With r2SCAN, we obtain for a substitutional O dopant in diamond cubic Si in Fd-3m (most favourable atomic arrangement for each defect charge) (remark: one charge would lose its carrier to a band) a (+/0) defect level above the top of the valence band of -0.13 eV, a pressure derivative of the (+1/0) level position above the valence-band maximum of -53 meV/GPa and a pressure coefficient of the (+1/0) transition level relative to the conduction band, as depth below the CBM of 35 meV/GPa. When Si (Fd-3m) is measured, the defect level below the conduction band is 0.16 eV (for O, donor, deep level).

With r2SCAN with HSE06 band edges, we obtain for Si on O's site in HfO2 in Pca21 (on the 4a site with 3 Hf + 1 O neighbours at a mean 2.21 Å) (remark: a charge may not be stable; the host's gap may be too narrow) a (2+/+) defect level above the top of the valence band of 3.91 eV, a (2+/+) defect level below the bottom of the conduction band of 2.17 eV, a (+/0) defect level above the top of the valence band of 3.92 eV and a (+/0) defect level below the bottom of the conduction band of 2.16 eV.